the (110) Sr2CaBN3 surface (P4/mmm) (t_film = 5.2 Å) was studied in HISS, where its electron affinity χ equals 1.3 eV.
A 2D form of SnSSe (C2/m) (2 ML) was studied in r2SCAN+D3(BJ), where its ionization potential (IP) equals 6.4 eV.
Within LDA, a (101) film of Rh5Zn (about 10 Å thick ({331} on the underlying cubic axes), with Ir for the outermost Rh) is found to have a work function Φ of 5.0 eV.
Within r2SCAN, AlVO4 (C2/m) is found to have a mean atomic volume of 11 Å³/atom.
Within HSE06, Y substituting for Ca (7-fold site) in CaGe2 (P-3m1) (1 in 12) is found to have a mean density of states in a window of roughly ±0.4 eV centred on EF of 0.232 states/eV per atom.
the (010) CuAl2Se3I surface (Cm) (t_film = 3.9 Å) was studied in HSE06, where its calculated energy gap equals 3.1 eV.
Within HSE06, CdHg5Te6 (P31m) (remark: doubtful: the gap is so narrow that the bands may be inverted) is found to have a me* of 0.02 m_e.
the (11-20) hexagonal perovskite CsVCl3 surface (t_film = 10.8 Å) was studied in PBEsol+DMFT (remark: not the ground state), where its calculated energy gap equals 3.2 eV.
The Si(P) defect in LaPS (Pnma) (1-in-8 replacement) was studied in PBEsol (remark: doubtful), where its substitution energy E_sub equals 1.1 eV.
Within vdW-DF-cx, a neutral Hf interstitial in La2HfO5 (C2/c) (48-atom cell, from the pure elements) (remark: doubtful: it includes the strain energy of another functional's geometry) is found to have an E_form of 3.8 eV.
Within HSE06, a (110) thin film of Y5Te (ca. 13 Å thick, outermost yttrium exchanged for lutetium) is found to have a work function Φ of 2.8 eV.
A neutral Cd vacancy (site 6 of 6) in Cd6HgTe7 (R3m) (42-atom cell, from the pure elements) was studied in r2SCAN+D4 (remark: doubtful: it includes the strain energy of another functional's geometry), where its E_form equals 2.9 eV.
The V(Cl)^{×} defect in Rb2CaCl2I2 (I4/mmm) (simulation box of 35 atoms) was studied in HSE06, where its calculated max. energy gap near EF equals 3.224 eV, its calculated HOMO-LUMO gap equals 1.268 eV, its net spin magnetization integrated over the cell equals 1 μB and its maximum local spin moment equals 0.039 μB.
Cu substituting for Mg in BaMg2FeH8 (P-3m1) (1 in 6) was studied in PBE0 (remark: doubtful), where its calculated max. energy gap near EF equals 1.992 eV.
Within SevenNet-l3i5+D3(BJ) (machine-learned potential), the V(P)^{×} defect (site 2 of 4) in CdAl4P4Se (R3m) (40-atom supercell, elemental reference states) is found to have an E_form of 4.2 eV.
W substituting for Mo (site 2 of 4) in a sheet of TiMo4S8Se2 (1 in 8) was studied in r2SCAN (remark: doubtful), where its ionization potential (IP) equals 5.8 eV.
The (001) surface of TaSi (P213) (5.0 Å film) was studied in PBEsol, where its work function Φ equals 4.1 eV.
The Se(i)^{×} defect in Co4AgSe8 (I-4m2) (simulation box of 26 atoms) was studied in MGGAC, where its mean density of states in a window of roughly ±0.4 eV centred on EF equals 0.341 states/eV per atom.
The Ca(Ba) defect (10-fold site) in Ba2GeBi2 (C2/m) (1-in-12 replacement) was studied in PET-MAD-S 1.6 (machine-learned potential), where its substitution energy E_sub equals 0.8 eV.
Within BLYP, the Cl(Br) defect (site 2 of 2) in Cs2TaSBr5 (I4mm) (1-in-20 replacement) is found to have a substitution energy E_sub of -0.5 eV.
CuIn2AsS2 (I-4m2) was studied in MACE-MPA-0+D3(BJ) (machine-learned potential), where its ΔEf equals -0.4 eV per atom.
the (101) Hf2WSi2 surface (P4/mbm) (t_film = 13.0 Å) was studied in HISS, where its mean density of states in a window of roughly ±0.2 eV centred on EF equals 0.313 states/eV per atom.
Within HSE06, the (001) Sc2MnC2 surface (C2/m) (t_film = 10.8 Å) (remark: doubtful) is found to have a work function Φ of 3.0 eV.
The V(N)^{×} defect (next to 3 In, 1 Sc and 2 Y) in ordered YSc1.5In1.5N4 (Cmm2) (simulation box of 32 atoms) was studied in GAM, where its calculated max. energy gap near EF equals 1.016 eV and its calculated HOMO-LUMO gap equals 0.000 eV.
A (110) thin film of YPd2Sn (ca. 7 Å thick, outermost palladium exchanged for gold) was studied in r2SCAN, where its work function Φ equals 3.9 eV.
The V(Pd)^{×} defect in SrPdSn3 (I4mm) (25-atom supercell, elemental reference states) was studied in HSE06 (remark: doubtful: it includes the strain energy of another functional's geometry), where its E_form equals 2.0 eV.
Within WC, the (100) Cd3SSeTe surface (Imm2) (t_film = 8.7 Å) is found to have an electron affinity χ of 4.3 eV.
the (110) TiCoNiZn surface (F-43m) (t_film = 10.2 Å) was studied in r2SCAN+rVV10, where its specific surface energy equals 2.4 J m⁻².
Within optB86b-vdW, the (110) Ti2NbPd surface (P4/mmm) (t_film = 11.2 Å) is found to have a calculated energy gap of 0.0 eV.
Within HSE06, Zr3RhGa5 (P-62m) (remark: doubtful: it includes the strain energy of another functional's geometry) is found to have a ΔEf of -0.8 eV per atom.
The Cl(Te) defect (3-fold site) in Fe3Te4 (R-3) (1-in-16 replacement) was studied in PET-OMat-S (machine-learned potential), where its substitution energy E_sub equals -0.7 eV.
Within r2SCAN+D4, Hg substituting for Na in Cs2NaGaF6 (R-3m) (1 in 4) is found to have a net spin magnetization integrated over the cell of 1 μB and a maximum local spin moment of 0.351 μB.